Relaxed structures from a DFT study of these cases:
- the reaction Hf* + F* + HNMe2(g) → Hf(NMe2)* + HF(g) at a top Hf atom (originally bonded to 6 F) on amorphous HfOF2
- the reaction Hf(NMe2)* + 3 F* → Hf vacancy + HfF3(NMe2)(g) at a top Hf atom (originally bonded to 6 F) on amorphous HfOF2
- the reaction Hf* + 4 F* → Hf vacancy + HfF4(g) at a top Hf atom (originally bonded to 6 F) on amorphous HfOF2
- the reaction Hf* + 4 F* + HNMe2(g) → Hf vacancy + HfF3(NMe2)(g) + HF(g) at a top Hf atom (originally bonded to 6 F) on amorphous HfOF2
- the reaction Hf* + F* + Ga(NMe2)3(g) → Hf(NMe2)* + GaF(NMe2)2(g) at a top Hf atom (originally bonded to 6 F) on amorphous HfOF2
- the reaction Hf* + 4 F* + Ga(NMe2)3(g) → Hf vacancy + HfF3(NMe2)(g) + GaF(NMe2)2(g) at a top Hf atom (originally bonded to 6 F) on amorphous HfOF2
- a top Hf atom (originally bonded to 6 F) carrying 1 NMe2 (the surface has 1 F fewer) on amorphous HfOF2

They can include metastable forms and reference structures, such as a clean host or a free molecule. Learned potentials proposed many of the starting structures, and made any amorphous part.

A slab (C2F51H6Hf26NO26), relaxed in r2SCAN+rVV10 with the first 36 atoms held:
112
Lattice="11.8 0 0 0 11.8 0 0 0 32.5" pbc="T T F"
F 8.302 3.018 6
F 3.425 2.494 6.614
F 1.346 1.052 7.099
F 0.21 4.776 7.08
F 6.943 0.965 7.198
F 10.165 1.207 7.404
F 5.303 10.45 7.397
O 11.278 10.572 7.471
O 2.032 9.123 7.688
Hf 8.49 2.426 7.787
F 11.496 7.227 7.981
Hf 2.991 1.745 8.289
F 5.58 5.36 8.307
F 3.144 11.524 8.331
F 10.253 3.521 8.374
Hf 11.736 0.439 8.486
Hf 0.27 9.194 8.462
Hf 3.799 9.376 8.499
O 4.122 7.472 8.623
O 7.626 3.801 8.783
Hf 11.379 5.32 8.775
F 4.939 1.356 8.904
F 7.758 10.149 8.856
Hf 6.371 11.631 8.862
F 3.465 3.66 9.016
F 1.748 5.72 8.99
F 9.46 5.774 9.131
O 8.056 1.02 9.328
O 1.35 1.747 9.431
Hf 3.831 5.732 9.371
F 10.28 8.85 9.618
Hf 7.201 5.455 9.745
O 7.505 7.398 9.68
O 0.691 10.729 9.743
O 5.174 10.18 9.813
O 10.751 1.074 10.111
F 0.118 4.137 10.296
F 2.728 9.269 10.294
Hf 8.415 8.895 10.487
F 11.504 6.666 10.566
O 5.388 5.481 10.724
F 6.284 0.169 10.897
F 9.162 10.897 10.968
Hf 8.937 1.125 11.117
F 3.425 11.646 11.096
Hf 0.347 2.275 11.217
F 3.122 6.32 11.179
F 9.819 2.913 11.342
F 7.248 2.486 11.49
F 8.004 5.12 11.567
Hf 1.568 10.557 11.618
O 2.171 2.975 11.732
F 4.765 8.189 11.667
O 7.021 9.565 11.775
Hf 5.064 10.37 11.861
F 4.749 2.523 12.158
O 9.204 8.113 12.159
O 0.441 9.035 12.153
O 0.828 0.524 12.264
Hf 11.14 7.365 12.46
Hf 4.886 6.28 12.552
F 7.83 0.636 12.838
F 10.236 0.776 12.84
O 3.161 10.095 12.908
F 5.334 0.268 13.141
O 11.678 2.966 13.096
O 10.064 5.624 13.126
O 6.725 6.859 13.13
F 6.145 4.378 13.154
Hf 6.422 2.083 13.321
Hf 3.116 3.074 13.349
O 0.737 6.108 13.325
O 3.577 5 13.44
Hf 7.491 8.725 13.587
Hf 8.081 5.366 13.811
O 5.586 9.487 13.793
F 8.085 3.16 13.855
F 8.853 10.279 13.856
O 3.98 7.309 14.12
Hf 11.775 1.113 14.17
Hf 11.378 4.588 14.286
F 2.052 1.609 14.357
F 10.951 8.15 14.421
F 4.835 2.475 14.574
Hf 3.719 9.239 14.574
F 1.74 4.084 14.662
Hf 2.311 6.254 14.715
F 8.543 7.263 14.683
O 0.574 11.111 14.818
F 7.079 0.923 15.096
O 1.859 8.323 15.085
F 10.017 0.693 15.314
F 9.615 4.601 15.276
F 7.083 5.184 15.428
F 11.56 2.678 15.504
Hf 0.227 9.409 15.613
F 7.352 9.566 15.609
Hf 8.44 11.289 15.75
F 0.383 5.798 15.77
F 10.063 10.026 16.143
F 3.891 10.258 16.19
F 3.023 5.791 16.414
H 6.15 11.586 17.247
F 0.581 9.454 17.469
N 8.231 11.589 17.682
C 6.833 11.668 18.101
H 10.186 11.464 18.425
H 6.625 0.825 18.592
H 6.585 10.852 18.789
C 9.166 11.591 18.788
H 9.11 0.736 19.34
H 8.948 10.775 19.487

A slab (C2F51H6Hf26NO26), relaxed in r2SCAN+rVV10 with the first 36 atoms held:
112
Lattice="11.8 0 0 0 11.8 0 0 0 32.5" pbc="T T F"
F 8.302 3.018 6
F 3.425 2.494 6.614
F 1.346 1.052 7.099
F 0.21 4.776 7.08
F 6.943 0.965 7.198
F 10.165 1.207 7.404
F 5.303 10.45 7.397
O 11.278 10.572 7.471
O 2.032 9.123 7.688
Hf 8.49 2.426 7.787
F 11.496 7.227 7.981
Hf 2.991 1.745 8.289
F 5.58 5.36 8.307
F 3.144 11.524 8.331
F 10.253 3.521 8.374
Hf 11.736 0.439 8.486
Hf 0.27 9.194 8.462
Hf 3.799 9.376 8.499
O 4.122 7.472 8.623
O 7.626 3.801 8.783
Hf 11.379 5.32 8.775
F 4.939 1.356 8.904
F 7.758 10.149 8.856
Hf 6.371 11.631 8.862
F 3.465 3.66 9.016
F 1.748 5.72 8.99
F 9.46 5.774 9.131
O 8.056 1.02 9.328
O 1.35 1.747 9.431
Hf 3.831 5.732 9.371
F 10.28 8.85 9.618
Hf 7.201 5.455 9.745
O 7.505 7.398 9.68
O 0.691 10.729 9.743
O 5.174 10.18 9.813
O 10.751 1.074 10.111
F 0.117 4.137 10.297
F 2.727 9.27 10.294
Hf 8.414 8.895 10.489
F 11.506 6.667 10.563
O 5.387 5.483 10.725
F 6.286 0.168 10.897
F 9.16 10.896 10.97
Hf 8.938 1.126 11.116
F 3.427 11.648 11.094
Hf 0.348 2.276 11.216
F 3.121 6.325 11.177
F 9.822 2.912 11.344
F 7.248 2.487 11.479
F 8.005 5.121 11.567
Hf 1.569 10.559 11.618
O 2.17 2.978 11.729
F 4.762 8.194 11.672
O 7.018 9.56 11.777
Hf 5.066 10.375 11.863
F 4.746 2.526 12.15
O 9.203 8.111 12.161
O 0.441 9.037 12.152
O 0.827 0.526 12.266
Hf 4.881 6.285 12.55
Hf 11.143 7.365 12.457
F 7.83 0.641 12.834
F 10.235 0.773 12.849
O 3.163 10.099 12.907
F 5.341 0.274 13.14
O 11.679 2.967 13.096
O 10.064 5.623 13.125
O 6.722 6.853 13.132
F 6.148 4.37 13.152
Hf 6.423 2.098 13.314
Hf 3.116 3.077 13.346
O 0.738 6.107 13.319
O 3.577 5.003 13.435
Hf 7.485 8.717 13.591
F 8.105 3.167 13.828
Hf 8.085 5.364 13.808
O 5.589 9.492 13.804
F 8.831 10.288 13.84
O 3.983 7.31 14.124
Hf 11.779 1.119 14.174
Hf 11.382 4.589 14.284
F 2.053 1.612 14.355
F 10.951 8.141 14.416
F 4.832 2.483 14.566
Hf 3.714 9.241 14.575
F 1.744 4.088 14.661
Hf 2.31 6.259 14.713
F 8.54 7.255 14.687
O 0.561 11.119 14.826
F 7.098 0.986 15.083
O 1.851 8.323 15.068
F 10.004 0.746 15.33
F 9.621 4.598 15.279
F 7.092 5.155 15.428
F 11.573 2.69 15.508
Hf 0.217 9.408 15.61
F 7.39 9.554 15.617
Hf 8.439 11.31 15.705
F 0.383 5.802 15.768
F 10.053 10.011 16.101
F 3.835 10.25 16.197
F 3.022 5.798 16.413
H 8.351 1.804 17.275
F 0.567 9.414 17.465
N 8.077 11.528 17.625
C 8.122 1.111 18.092
H 7.788 9.559 18.269
H 7.157 1.413 18.513
C 7.832 10.567 18.68
H 8.899 1.239 18.854
H 6.88 10.778 19.18
H 8.628 10.601 19.433

A slab (C2F51H6Hf26NO26), relaxed in r2SCAN+rVV10 with the first 36 atoms held:
112
Lattice="11.8 0 0 0 11.8 0 0 0 32.5" pbc="T T F"
F 8.302 3.018 6
F 3.425 2.494 6.614
F 1.346 1.052 7.099
F 0.21 4.776 7.08
F 6.943 0.965 7.198
F 10.165 1.207 7.404
F 5.303 10.45 7.397
O 11.278 10.572 7.471
O 2.032 9.123 7.688
Hf 8.49 2.426 7.787
F 11.496 7.227 7.981
Hf 2.991 1.745 8.289
F 5.58 5.36 8.307
F 3.144 11.524 8.331
F 10.253 3.521 8.374
Hf 11.736 0.439 8.486
Hf 0.27 9.194 8.462
Hf 3.799 9.376 8.499
O 4.122 7.472 8.623
O 7.626 3.801 8.783
Hf 11.379 5.32 8.775
F 4.939 1.356 8.904
F 7.758 10.149 8.856
Hf 6.371 11.631 8.862
F 3.465 3.66 9.016
F 1.748 5.72 8.99
F 9.46 5.774 9.131
O 8.056 1.02 9.328
O 1.35 1.747 9.431
Hf 3.831 5.732 9.371
F 10.28 8.85 9.618
Hf 7.201 5.455 9.745
O 7.505 7.398 9.68
O 0.691 10.729 9.743
O 5.174 10.18 9.813
O 10.751 1.074 10.111
F 0.106 4.143 10.301
F 2.733 9.272 10.293
Hf 8.417 8.894 10.487
F 11.508 6.672 10.56
O 5.389 5.475 10.723
F 6.326 0.147 10.907
F 9.149 10.898 10.984
Hf 8.919 1.124 11.135
F 3.445 11.653 11.103
Hf 0.334 2.275 11.204
F 3.133 6.341 11.175
F 9.822 2.906 11.346
F 7.26 2.46 11.507
F 8.007 5.126 11.566
Hf 1.577 10.558 11.613
O 2.165 2.986 11.685
F 4.774 8.197 11.685
O 7.024 9.558 11.782
Hf 5.074 10.379 11.865
O 0.451 9.037 12.143
F 4.751 2.521 12.173
O 9.211 8.125 12.165
O 0.843 0.527 12.254
Hf 4.892 6.273 12.547
Hf 11.157 7.365 12.459
F 10.255 0.767 12.829
F 7.85 0.664 12.923
O 3.174 10.087 12.9
F 5.364 0.29 13.146
O 11.695 2.961 13.09
O 10.074 5.625 13.115
O 6.735 6.87 13.122
F 6.145 4.401 13.167
Hf 3.102 3.076 13.305
O 0.744 6.091 13.307
Hf 6.435 2.116 13.389
O 3.564 5 13.405
Hf 7.493 8.718 13.586
F 8.14 3.216 13.786
Hf 8.102 5.388 13.793
O 5.598 9.504 13.818
F 8.836 10.321 13.873
O 4.012 7.281 14.136
Hf 0.001 1.1 14.158
F 2.071 1.601 14.34
Hf 11.389 4.582 14.274
F 10.978 8.137 14.412
F 4.795 2.558 14.575
Hf 3.71 9.203 14.559
F 1.745 4.071 14.655
Hf 2.32 6.231 14.705
F 8.563 7.274 14.676
O 0.598 11.104 14.801
O 1.859 8.283 15.028
F 10.022 0.677 15.296
F 9.631 4.616 15.277
N 7.038 1.132 15.435
F 7.105 5.202 15.419
H 5.491 11.475 15.363
F 11.556 2.664 15.492
Hf 0.259 9.401 15.612
F 7.4 9.543 15.63
Hf 8.47 11.269 15.728
F 0.397 5.786 15.758
C 5.882 0.415 16.052
H 8.385 2.659 16.104
F 10.12 9.976 16.108
F 3.73 10.188 16.204
H 5.079 1.107 16.309
H 6.676 3.042 16.345
C 7.419 2.239 16.374
F 3.035 5.767 16.402
H 6.162 11.718 16.992
H 7.465 1.865 17.399
F 0.677 9.414 17.449
F 8.451 11.436 17.601
